| Crystal | Symmetry | Case | Functional | Result |
|---|---|---|---|---|
| Zr₃Gd₄O₁₂ | No. 2 | neutral missing Gd atom, Wyckoff 2i, x = 0.38, y = 0.7, z = 0.87, gadolinium-rich growth | r2SCAN | formation energy 13.54 eV |
| (150)-oriented Fe₂TlS₂ surface | No. 63 | top layer S, then TlFe₂, from the bulk band edges | r2SCAN | ionization energy 4.12 eV |
| (101̄1)-oriented CdCl2-type NiI₂ surface | - | top layer I, then Ni | r2SCAN+U+rVV10 | moment within spheres of topmost atoms (Ni) 1.54 μB |
| NbTaS₄ | No. 6 | - | r2SCAN+rVV10 | layer electron affinity 5.95 eV; layer thickness between outermost nuclei 3.14 Å; layer strain when freed 0.0 %; layer spacing in the crystal 6.15 Å; shortest contact between layers 3.57 Å |
| CoPt8 | I4/mmm | (100) surface, ending in 3 Pt over CoPt2 | r2SCAN | outer atoms move out from slab middle (Pt) -0.08 Å |
| (101)-oriented Ni₂GeSi surface | No. 31 | top layer Ge, then Ni and, on the other side, top layer Si, then Ni | r2SCAN | mean surface energy 1.51 J/m²; mean tensile surface stress averaged over directions 0.3 N/m |
| Nb₅Ge₃ | No. 140 | Ge_Nb + Nb_Ge antisite pair, charge: 0 | r2SCAN | energy to exchange two nearby atoms 3.65 eV |
| aragonite CaCO3 | Pnma | O vacancy, site 8d at 0.09 0.03 0.82 | r2SCAN with HSE06 band edges | zero phonon line (electron capture at charge +1) 3.75 eV; relaxation energy (electron capture at charge +1) 1.94 eV; mean phonon energy (electron capture at charge +1) 103 meV; lower bound on the Huang Rhys factor (electron capture at charge +1) 18.8; classical barrier to nonradiative capture (electron capture at charge +1) 0.42 eV; emission peak if radiative (electron capture at charge +1) 1.81 eV |